DFT results

As1 Ga4 N1 P2(010) surface in Cm, 9.3 Å thick film
functional: TASK
ionization energy: 5.49 eV

tantalum niobium molybdenum telluride Ta₂NbMoTe₈ in Imm2
functional: rVV10
formation enthalpy: -0.25 eV atom⁻¹

V₄CoRh₅Pt₂ intermetallic in C2/m
functional: MACE-MPA-0 (machine-learned potential)
transverse sound velocity v_t of the polycrystalline aggregate: 3.082 km/s
Debye characteristic temperature from elastic data: 426.4 K

Ti₅In₂Bi intermetallic in I4/mmm, Cd_In, 1 out of 8
functional: PET-OMAD-S (machine-learned potential)
ΔE_sub: 0.20 eV

Ge2 Mo1 Si4 W2(110) surface in I4mm, 9.1 Å thick film
functional: rMS-RPBEl
theoretical VBM–CBM gap: 0.00 eV

La3Ru2Sn7 in P2/m, In substituting for Sn (site 3 of 4), 1 in 14
functional: rev-vdW-DF2
remark: doubtful: it includes the strain energy of another functional's geometry
ΔE_sub: 0.17 eV

BaCaIrGa in R3m, (11-20) surface, 8.6 Å film
functional: GGA-PBEsol
work function Φ: 2.93 eV

Nb₆MnAl intermetallic in Pm3̄, Co_Mn, 1 out of 4
functional: LDA
remark: doubtful: it includes the strain energy of another functional's geometry
ΔE_sub: -0.24 eV